Calculated properties

GGA-PBEsol run on Mg4In3Al (P4/mmm) finished: density of states N(E) averaged over approximately E_F ± 0.4 eV = 0.386 states/eV per atom
r²SCAN run on Ba2Cd2As3 (C2/m), neutral As vacancy (3-fold site), 42-atom cell finished: mean radial shift ⟨Δr⟩ of the defect's first neighbours (negative if inward) = -0.170 Å, maximum atomic displacement in the host lattice = 0.680 Å
SevenNet-0+D3(BJ) (machine-learned potential) run on In6P4AsSb (P3m1), Ge on the As site (GeAs), substitution level 1/4 finished: energy of substitution = 0.6 eV
SG4 run on (110)-oriented YbAu2 surface (I4/mmm), film thickness 12.9 Å (remark: doubtful: it includes the strain energy of another functional's geometry) finished: surface energy per unit area = 0.8 J/m^2
HSE06+D3 run on LiScI4 (C2/m), sheet, 1 layer (remark: doubtful) finished: m_h* (harmonic average over directions) = 0.687 m0
r2SCAN+rVV10 run on TiCo6Al5 (Cmmm), neutral vacant Co site (VCo) (next to 6 Al and 2 Ti), 36-atom host supercell finished: density of states N(E) averaged over approximately E_F ± 0.4 eV = 0.479 states/eV per atom
PET-OMat-S (machine-learned potential) run on BeZnSeTe (Pmm2), neutral Te interstitial (Te_{i}), 32-atom cell, μ_i = μ_i(pure element) finished: formation energy E_f = 2.5 eV
PET-OMat-S (machine-learned potential) run on HfPdSb (P-62m) finished: cell volume per atom = 20 Å^3/atom
r²SCAN run on Ti2Ru4PtAl3 (R3m) finished: density of states N(E) averaged over approximately E_F ± 0.4 eV = 0.345 states/eV per atom
r2SCAN+rVV10 run on VWMoMn (F-43m), neutral vacant Mo site (Va_{Mo}), 32-atom host supercell (remark: doubtful: the moment doesn't fit the electron count, so bands are partly filled on this k-mesh) finished: net spin magnetisation per cell = 1.075 Bohr magnetons, largest local spin magnetic moment μ_spin = 1.803 Bohr magnetons
r²SCAN run on (10-10)-oriented Y3PdAl5 surface (P-62m), film thickness 12.1 Å finished: density of states N(E) averaged over approximately E_F ± 0.2 eV = 0.632 states/eV per atom
r²SCAN run on (010)-oriented Mg2AgInSe4 surface (Cm), film thickness 10.6 Å finished: ionization potential (IP) = 5.6 eV